DFT results

Calculations on B1 PbS with DFT (r2SCAN) yield a computed minimum direct band gap of 0.634 eV. As measured, it has a smallest direct gap of 0.41 eV (rocksalt, 300 K).

Calculations on HfSnS4 [P3m1, no. 156] ((0001)-plane biaxial strain: -1%) with DFT (LDA) yield a computed minimum direct band gap of 1.507 eV.